DFT results

crystal & space group & case & functional & remark & ΔEf [eV] \\
\hline
Y2Ni4CuP3 & P-4m2 & neutral Cu vacancy, 40-atom cell, from the pure elements & HSE06 & doubtful: it includes the strain energy of another functional's geometry & -0.61 \\
Nb2HfK3O9 & P-3m1 & neutral V_K (site 1 of 2), 30-atom cell, from the pure elements & PBEsol & - & 4.74 \\